Simulation summary

Q: What does harmonic transition-state theory on RPBE//rev-vdW-DF2 give for CH3OH* → CH2OH* + H* on Ru(0001) already carrying 5.9 × 10¹⁴ CO/cm² (1.02 nm² cell) (remark: any barrier to entering the layer is left out)?
A: The log10 of the reaction probability per collision from the gas (300 °C, if the layer doesn't block it) is -12.4.